LiFeO2 [Pna21] (bands: r2scan) was studied in constrained RPA (on r2SCAN's bands without spin), where its on-site Coulomb repulsion U in the frontier d bands from constrained RPA equals 5.4 eV, its cRPA Hund's coupling J for the frontier d bands equals 0.47 eV, its U/W (cRPA, frontier d bands) equals 1.81 and its ratio (cost of electron transfer between two ions)/(orbital broadening by hopping) equals 4.04.
LaAlCO [P4/nmm] was studied in r2SCAN+D4, where its density equals 5.37 g/cm3 and its decomposition energy ΔE_d (compound minus competing phases) equals 104 meV atom⁻¹.
Ru1 Ti4 [I4/m] was studied in r²SCAN, where its atomic volume equals 16.0 Å^3/atom.
Cs1 O2 Pd1 [Cmcm] was studied in r²SCAN, where its atomic volume equals 24.1 Å^3/atom.
In4 Pt1 [P4/mmm] was studied in r²SCAN, where its formation energy from the elements equals -0.33 eV per atom.
Al2 Er3 Ni2 Si2 [Amm2] was studied in r²SCAN, where its density equals 7.66 g/cm3 and its density of states at the Fermi level equals 0.319 per eV per atom.
Cd1 Cu3 Fe4 O12 [Im-3] was studied in r²SCAN, where its density equals 6.30 g/cm3, its decomposition energy ΔE_d (compound minus competing phases) equals 18 meV atom⁻¹, its cohesion energy equals 4.49 eV per atom and its density of states at the Fermi level equals 0.14 per eV per atom.
Within PBE, PbO2 [I4/mmm] is found to have a magnetic moment per atom of 0.00 μB per atom.